Simulation summary

hexagonal GaN, manganese-on-gallium substitution complexed with a lithium-on-gallium substitution, charge +1, spin 1/2, about Cs symmetry, nucleus: Ga with 4 N at 1.92 to 2.03 Å, 3.2 Å from the atom with the most spin, mean of 2 alike by HSE06 (remark: the ground state is unsure; may not be the lowest state of this charge; may be spin-contaminated; the isotropic part lacks core polarization) => A_iso(⁶⁹Ga) 52.7 MHz, axial hyperfine coupling constant b of ⁶⁹Ga (with A∥ = a + 2b) 3.77 MHz
monoclinic Ga₂O₃, silver-on-gallium substitution, charge +1, spin 1/2, on the Ga site with 6 O at a mean 2.00 Å, about C1 symmetry, nucleus: Ga with 6 O at 1.93 to 2.04 Å, 4.97 Å from the atom with the most spin by DD-PBE0 on HSE06 geometries (remark: the isotropic part lacks core polarization) => A_iso(⁶⁹Ga) -21.4 MHz, axial hyperfine coupling constant b of ⁶⁹Ga (with A∥ = a + 2b) 0.58 MHz